C$_{2}$CuF$_{6}$O$_{6}$S$_{2}$ (P$\bar{1}$), two-dimensional (2D) nanosheet, 2 layers | rVV10 | electron affinity: 6.54 eV
Co$_{8}$InMn$_{4}$Zn$_{3}$ (Pm$\bar{3}$m) | DFT-PBEsol | density: 9.095 g/cm³ | mean distance to the nearest neighbour: 2.420 Å | lattice constant a: 5.677 Å | mean distance from Zn to its 8 nearest neighbours: 2.434 Å | mean distance from In to its 8 nearest neighbours: 2.535 Å
B$_{2}$CaO$_{6}$Si (R$\bar{3}$) | DFT-PBEsol | elastic constant C13: 81.52 GPa | elastic constant C33: 168.7 GPa | elastic constant C44: 51.83 GPa | Poisson's ratio (Hill average): 0.272
C$_{7}$Hf$_{2}$Ta$_{5}$ (R$\bar{3}$m), B$_\text{C}$ center (site 4 of 4), 4.76% B | DFT-HSE06 | density of states within about 0.4 eV of the Fermi level: 0.227 states/eV per atom
AgCo$_{2}$F$_{8}$Ga (Cmmm) | vdW-DF2 (remark: not the ground state) | largest spin moment on one atom: 2.638 μB
AlB2-type scandium diboride (P6/mmm) | HISS | density of states within about 0.4 eV of the Fermi level: 0.203 states/eV per atom
AsS$_{2}$Y$_{3}$ (P$\bar{3}$m1), (11$\bar{2}$0) facet, 7.9 Å film | HSE12 | work function: 2.93 eV
potassium trifluorostannate(II) (KSnF$_{3}$) (R$\bar{3}$), (10$\bar{1}$1) facet, 16.0 Å film | DFT-r2SCAN | surface energy: 0.28 J/m²
CsGaP (Immm) | DFT-PBEsol | volume: 31.6 Å³ per atom
C$_{35}$Si$_{33}$Zn$_{2}$ (P1), middle pair | r2SCAN+rVV10 (remark: doubtful: it includes the strain energy of another functional's geometry) | interaction energy of the pair (negative for attraction): -0.171 eV
PuRh$_{3}$ (Pm$\bar{3}$m), (111) facet, 9.1 Å film | rev-vdW-DF2 (remark: doubtful: it includes the strain energy of another functional's geometry) | surface energy: 2.22 J/m²
CuAgN2C2O2 (P-1) | M11 | median energy of the optical transitions: 12.29 eV
InMgSc$_{6}$ (P4/mmm), Cd$_\text{Sc}$ center (next to 2 In, 2 Mg and 8 Sc), 1 in 24 | r2SCAN+SOC | density of states within about 0.4 eV of the Fermi level: 1.333 states/eV per atom
MoS$_{2}$Se$_{2}$W (P$\bar{6}$m2), vanadium dopant on a W site (next to 6 S), 1 in 6 | PBE0 | computed gap between filled and empty levels: 0.000 eV
Ge3Si5 (I-42m), neutral Ge-on-Si antisite (next to 3 Ge and 1 Si), 64-atom cell | DSH | computed widest gap near the Fermi level: 1.042 eV | computed gap between filled and empty levels: 1.042 eV
AlLa$_{2}$Si (Pmc2$_{1}$), neutral Vac$_\text{Al}$ center, 32-atom cell | DFT-r2SCAN | density of states within about 0.4 eV of the Fermi level: 0.879 states/eV per atom
BiInMg$_{2}$ (Pmmn) | PBEsol+D3(BJ) (remark: doubtful) | density of states within about 0.2 eV of the Fermi level: 0.420 states/eV per atom
MgZnHfO4 (Imma) | r2SCAN+D3(BJ) | computed widest gap near the Fermi level: 3.947 eV | computed gap between filled and empty levels: 3.947 eV
HgMg$_{2}$S$_{3}$ (Fdd2), (010) facet, 6.1 Å film | GW (G0W0@PBEsol) | computed band gap: 4.27 eV
Ta5Cu4Ge4 (I4/m), (101) surface, 6.9 Å film | r2SCAN+SOC | work function: 4.32 eV
aluminum orthoniobate (AlNbO$_{4}$) (P2/c), neutral Nb$_\text{Al}$ center, 48-atom cell, from the pure elements | DFT-HSE06 (remark: doubtful: it includes the strain energy of another functional's geometry) | defect formation energy: 2.79 eV
Co$_{8}$Ir (I4/mmm), (001) facet, 5.3 Å film | DFT-HSE06 | computed band gap: 0.00 eV
AgAuS$_{4}$SnSr (C2) | DFT-PBEsol | transverse speed of sound in a polycrystal: 1.313 km/s | elastic Debye temperature: 153.3 K
hafnium(IV) sulfide (HfS$_{2}$) (R$\bar{3}$m), two-dimensional (2D) nanosheet, 2 layers | mTASK | hole mass (harmonic mean over directions): 0.294 m_e
6H-barium ruthenium trioxide, H$_\text{O}$ center (site 1 of 2), 1 in 18 | DFT-r2SCAN | lattice constant a: 5.707 Å | lattice constant c: 14.01 Å | mean distance from the doped site to its 2 nearest neighbours: 1.815 Å | change in volume per atom: -0.223 %
Mo$_{2}$V$_{3}$W$_{3}$ (Immm), (010) facet, 10.9 Å film | vdW-DF3-opt2 | work function: 4.92 eV
Al$_{2}$Co$_{3}$Nb (P4/mmm), (110) facet, 7.8 Å film | DFT-HSE06 (remark: doubtful: it includes the strain energy of another functional's geometry) | surface energy: 2.83 J/m²
In$_{2}$NaNi$_{2}$ (P$\bar{1}$) | DFT-HSE06 | bulk modulus: 55 GPa
Ag$_{4}$CuIn (P3m1), neutral Vac$_\text{In}$ center, 24-atom cell | DFT-r2SCAN | mean outward shift of the defect site's first shell of neighbours: -0.084 Å | largest shift of a host atom: 0.706 Å
FeSiTi (Pnma) | HSEsol | density of states within about 0.4 eV of the Fermi level: 0.134 states/eV per atom
LiNaRaSe$_{4}$Sn (I$\bar{4}$) | DFT-HSE06 | energy of formation: -1.28 eV per atom
Cu$_{4}$MnSc$_{5}$ (P4/mmm), (110) facet, 4.5 Å film | DFT-r2SCAN | density of states within about 0.2 eV of the Fermi level: 0.842 states/eV per atom | spin polarisation near the Fermi level: -12.27 % | largest spin moment on one atom: 3.698 μB